{"compound": "(10-10) Ga3As2Sb surface", "space_group": "P31m, trigonal", "system": "18.5 Å film", "method": "DFT (r2SCAN)", "surface energy per unit area [J m-2]": 0.51}
{"compound": "(1 1 0) Ti3Fe2Pd surface", "space_group": "P4/mmm, tetragonal", "system": "10.1 Å film", "method": "DFT (r2SCAN)", "surface energy per unit area [J m-2]": 2.31}
{"compound": "Sr2In3Bi2", "space_group": "C2/m", "system": "(100) surface, 11.2 Å film", "method": "DFT (PBEsol)", "surface energy per unit area [J m-2]": 0.45}
{"compound": "CaCu9Cd2", "space_group": "P4/mbm", "system": "(100) surface, 12.4 Å film", "method": "PET-OMat-S (machine-learned potential)", "surface energy per unit area [J m-2]": 1.28}
{"compound": "(0 0 1) LiFeSn2O6 surface", "space_group": "C2/c, monoclinic", "system": "11.0 Å film", "method": "LDA+U", "remark": "not the ground state; doubtful: it includes the strain energy of another functional's geometry", "surface energy per unit area [J m-2]": 1.42}
{"compound": "(11-20) CrRh3 surface", "space_group": "P-6m2, hexagonal", "system": "4.0 Å film", "method": "MACE-MPA-0 (machine-learned potential)", "surface energy per unit area [J m-2]": 2.38}
{"compound": "(1 0 0) RbAgO2 surface", "space_group": "Cmcm, orthorhombic", "system": "7.0 Å film", "method": "MACE-MPA-0+D3(BJ) (machine-learned potential)", "surface energy per unit area [J m-2]": 0.37}
{"compound": "(1 1 0) LaZnAl surface", "space_group": "C2/m, monoclinic", "system": "7.9 Å film", "method": "hybrid DFT (HSE06)", "remark": "doubtful: it includes the strain energy of another functional's geometry", "surface energy per unit area [J m-2]": 1.43}
{"compound": "(11-20) Sc2SeS surface", "space_group": "P63/mmc, hexagonal", "system": "5.5 Å film", "method": "hybrid DFT (HSE06)", "remark": "doubtful: it includes the strain energy of another functional's geometry", "surface energy per unit area [J m-2]": 1.00}
{"compound": "Ti3GaC", "space_group": "C2/m", "system": "(110) surface, 5.9 Å film", "method": "PET-MAD-S 1.6 (machine-learned potential)", "surface energy per unit area [J m-2]": 2.63}
{"compound": "(10-10) hcp elemental barium surface", "space_group": "P63/mmc, hexagonal", "system": "3.8 Å film", "method": "optB88-vdW", "remark": "doubtful: it includes the strain energy of another functional's geometry", "surface energy per unit area [J m-2]": 0.43}
{"compound": "Zr4TiZn", "space_group": "P4/mmm", "system": "(110) surface, 8.7 Å film", "method": "DFT-LDA", "remark": "doubtful: it includes the strain energy of another functional's geometry", "surface energy per unit area [J m-2]": 1.91}
{"compound": "Fr2NbBr6", "space_group": "Fm-3m", "system": "(110) surface, 11.4 Å film", "method": "PET-MAD-S 1.6 (machine-learned potential)", "surface energy per unit area [J m-2]": 0.17}
{"compound": "Co2MoSi3", "space_group": "R3m", "system": "(11-20) surface, 7.6 Å film", "method": "MACE-MPA-0 (machine-learned potential)", "surface energy per unit area [J m-2]": 1.83}
{"compound": "La2PdAgGe2", "space_group": "P-6m2", "system": "(11-20) surface, 11.0 Å film", "method": "DFT (r2SCAN)", "surface energy per unit area [J m-2]": 1.23}
{"compound": "Pt6Zn8Al", "space_group": "R-3", "system": "(0001) surface, 10.3 Å film", "method": "PET-OMAD-S (machine-learned potential)", "surface energy per unit area [J m-2]": 1.21}
{"compound": "(1 0 1) Rb4SSe surface", "space_group": "P4/mmm, tetragonal", "system": "13.5 Å film", "method": "PET-OMat-S+D3(BJ) (machine-learned potential)", "surface energy per unit area [J m-2]": 0.24}
{"compound": "(1 0 0) BaCuSn3 surface", "space_group": "I4mm, tetragonal", "system": "7.3 Å film", "method": "MACE-MPA-0 (machine-learned potential)", "surface energy per unit area [J m-2]": 0.43}
{"compound": "NaLuSe2", "space_group": "R-3m", "system": "(11-20) surface, 10.0 Å film", "method": "sX-LDA", "remark": "doubtful: it includes the strain energy of another functional's geometry", "surface energy per unit area [J m-2]": 0.90}
{"compound": "(11-20) Zr2In surface", "space_group": "P63/mmc, hexagonal", "system": "10.0 Å film", "method": "DFT (PBEsol)", "surface energy per unit area [J m-2]": 1.62}
{"compound": "(1 1 0) CsCl-type LiTl surface", "system": "7.2 Å film", "method": "DFT (PBEsol)", "surface energy per unit area [J m-2]": 0.56}
{"compound": "Bi2Se3 (bismuth triselenide)", "space_group": "R-3c, rhombohedral", "system": "(0001) facet, 13.0 Å film", "method": "HSEsol", "remark": "doubtful: it includes the strain energy of another functional's geometry", "surface energy per unit area [J m-2]": 0.34}
{"compound": "(0 0 1) Ca2CdSb2 surface", "space_group": "Pnma, orthorhombic", "system": "8.7 Å film", "method": "HSE03", "remark": "doubtful: it includes the strain energy of another functional's geometry", "surface energy per unit area [J m-2]": 0.59}
{"compound": "(1 0 0) MoRu4Al3 surface", "space_group": "I4/mmm, tetragonal", "system": "8.5 Å film", "method": "MACE-MPA-0 (machine-learned potential)", "surface energy per unit area [J m-2]": 2.39}